DFT results

a mean-field microkinetic model on optB88-vdW//rev-vdW-DF2 (worse than guessing on published processes) predicts that Ru thermal ALD process Ru(EtCp)2/H2O on Ru(10-15) (doses: 10 Pa for 2 s then 100 Pa for 10 s, with 5 s purges) (remark: this model missed its lab check; every site acts as a step edge in the model; the precursor already loosens a ligand as it lands; the model has no sink for the precursor's carbon, so any that stays limits growth; self-limited growth) has a net growth per cycle (GPC) of Ru at 300 °C of 1.6 atoms/nm² and a net growth per cycle (GPC) of Ru at 400 °C of 1.9 atoms/nm².